Calculated properties

Within r2SCAN+U+V, sulvanite (Cu₃VS₄) (element: V) is found to have an average linear-response Hubbard U (r2SCAN) of 5.51 eV and a mean extended Hubbard parameter V for metal–ligand pairs (r2SCAN, linear response) of 0.27 eV.